GGA-PBEsol run on magnesium metavanadate (MgV2O6) [No. 12], point defect Vac_O^0 (3-fold site), 27-atom supercell, referenced to the pure elements finished: formation enthalpy = 4.5 eV
SevenNet-0 (machine-learned potential) run on orthorhombic magnesium silicon nitride [No. 33], point defect V_Si^0, 32-atom supercell, referenced to the pure elements finished: formation enthalpy = 10.7 eV
r²SCAN run on ordered In0.5Ga0.5Te [No. 123], point defect Ga_Te^0 (next to 4 Ga and 2 In), 32-atom supercell, referenced to the pure elements finished: formation enthalpy = 1.1 eV
GGA-PBE run on calcite-type FeBO3 [R-3c], neutral O interstitial, 40-atom cell, from the pure elements (remark: doubtful: it includes the strain energy of another functional's geometry) finished: formation enthalpy = 3.2 eV
GGA-PBE run on SnSi5C6 [P3m1], neutral Li interstitial, 48-atom cell, from the pure elements (remark: doubtful: it includes the strain energy of another functional's geometry) finished: formation enthalpy = 2.7 eV
LDA run on 2H-chromium diselenide, point defect B_i^0, (0001) biaxial strain ε = +1%, 24-atom cell, Se-rich limit (remark: doubtful: it includes the strain energy of another functional's geometry) finished: formation enthalpy = 1.6 eV
MACE-MPA-0 (machine-learned potential) run on cadmium metastannate (CdSnO3) [No. 12], point defect V_Cd^0, 30-atom supercell, referenced to the pure elements finished: formation enthalpy = 4.2 eV
MACE-MPA-0 (machine-learned potential) run on TiSiC2 [R3m], neutral Ti interstitial, 28-atom cell, from the pure elements finished: formation enthalpy = -0.5 eV
MACE-MPA-0 (machine-learned potential) run on AlGaInN3 [No. 25], point defect V_In^0 (site 2 of 2), 24-atom supercell, referenced to the pure elements finished: formation enthalpy = 5.8 eV
PBE+D3(BJ) run on Hf3SSe5 [P3m1], neutral Se vacancy (site 4 of 5), 36-atom cell, from the pure elements finished: formation enthalpy = 3.8 eV
optB88-vdW run on olivine-type magnesium thioaluminate, point defect Al_Mg^0, 28-atom supercell, referenced to the pure elements (remark: doubtful: it includes the strain energy of another functional's geometry) finished: formation enthalpy = 2.3 eV
r²SCAN run on ordered Hf0.25Zr0.25Ti0.5O2 [No. 3], point defect V_O^0 (site 1 of 4), 24-atom supercell, referenced to the pure elements finished: formation enthalpy = 6.3 eV
PET-MAD-S 1.6+D3(BJ) (machine-learned potential) run on HfS7SeSn3 [No. 156], point defect V_S^0 (site 1 of 7), 36-atom supercell, referenced to the pure elements finished: formation enthalpy = 4.1 eV
optB88-vdW run on GeSi9C2 [P1], neutral Si vacancy (site 9 of 9), 24-atom cell, from the pure elements (remark: doubtful: it includes the strain energy of another functional's geometry) finished: formation enthalpy = 1.8 eV
r2SCAN+rVV10 run on TiMoN2 [P-6m2], neutral Mo-on-Ti antisite, 36-atom cell, from the pure elements (remark: doubtful: it includes the strain energy of another functional's geometry) finished: formation enthalpy = 2.1 eV
PET-OMat-S+D3(BJ) (machine-learned potential) run on ordered InSe0.5S0.5 [No. 156], point defect S_Se^0 (site 2 of 2), 32-atom supercell, referenced to the pure elements finished: formation enthalpy = -0.3 eV
SevenNet-l3i5 (machine-learned potential) run on AsB2P [No. 115], point defect P_i^0, 32-atom supercell, referenced to the pure elements finished: formation enthalpy = 3.5 eV
GGA-PBE run on CoNi3Si8 [No. 221], point defect Si_i^0, 24-atom supercell, referenced to the pure elements finished: formation enthalpy = 4.2 eV
PET-OMAD-S (machine-learned potential) run on Al12Hf3Sc [No. 99], point defect V_Hf^0 (site 2 of 3), 32-atom supercell, referenced to the pure elements finished: formation enthalpy = 2.2 eV
r²SCAN run on MoNbTe4 [No. 187], point defect V_Te^0 (next to 3 Nb), 24-atom supercell, referenced to the pure elements (remark: doubtful: it includes the strain energy of another functional's geometry) finished: formation enthalpy = 1.7 eV
PET-MAD-S 1.6 (machine-learned potential) run on γ-germanium nitride, point defect Li_i^0, 28-atom cell, N-rich growth conditions finished: formation enthalpy = 1.3 eV
PBE+D3 run on BiSb3Te6, point defect V_Te^0 (site 3 of 6) in a sheet, 20-atom supercell, referenced to the pure elements (remark: doubtful: it includes the strain energy of another functional's geometry) finished: formation enthalpy = 1.8 eV
GFN1-xTB (tight binding) run on platinum (Pt), point defect V_Pt^0, 27-atom supercell, referenced to the pure elements finished: formation enthalpy = -0.3 eV [measured: Pt (Fm-3m): vacancy formation energy 1.51 eV (monovacancy formation enthalpy)]
PBE+rVV10L run on In5AlP6 [P-4m2], neutral In vacancy (site 3 of 3), 24-atom cell, from the pure elements (remark: doubtful: it includes the strain energy of another functional's geometry) finished: formation enthalpy = 4.3 eV
RPBE run on ordered W0.5Mo0.5Ru3 [No. 187], point defect V_Ru^0 (site 1 of 2), 24-atom supercell, referenced to the pure elements (remark: doubtful: it includes the strain energy of another functional's geometry) finished: formation enthalpy = 2.6 eV
LDA run on GeBiSbTe4 [R3m], neutral Te-on-Bi antisite, 28-atom cell, from the pure elements (remark: doubtful: it includes the strain energy of another functional's geometry) finished: formation enthalpy = 1.1 eV
GGA-PBE run on PtSeTe [No. 156], point defect V_Te^0, 27-atom supercell, referenced to the pure elements finished: formation enthalpy = 1.8 eV
GGA-PBE run on C5Si3Ti2 [No. 156], point defect V_Si^0 (site 1 of 3), 30-atom supercell, referenced to the pure elements (remark: doubtful) finished: formation enthalpy = 6.9 eV
GGA-PBEsol run on ordered Zn0.5Cd0.5Ga0.5Al1.5O4 [No. 160], point defect V_Al^0, 28-atom supercell, referenced to the pure elements finished: formation enthalpy = 11.6 eV
rev-vdW-DF2 run on ordered W0.25Mo0.75Te2 [No. 25], point defect V_Te^0 (site 3 of 4), 24-atom supercell, referenced to the pure elements finished: formation enthalpy = 2.9 eV
PBE+D3(BJ) run on ordered In0.25Ga0.75Se0.75S0.25 [No. 156], point defect V_Ga^0 (next to 1 Ga and 3 Se), 32-atom supercell, referenced to the pure elements finished: formation enthalpy = 2.3 eV
LDA run on beta-Ga2Se3 [Cc], neutral Se vacancy (site 3 of 3), 30-atom cell, Se-rich (remark: doubtful: it includes the strain energy of another functional's geometry) finished: formation enthalpy = 2.8 eV